- Ga5Al2SbAs6 (R3m, rhombohedral): PET-OMAD-S+D3(BJ) (machine-learned potential) E_f -0.25 eV per atom
- ScIrCoIn (F-43m, cubic): PBEsol E_f -0.45 eV per atom